DFT-r2SCAN gives YLa3C8 in Immm a mean distance from La to its 10 nearest neighbours of 2.796 Å.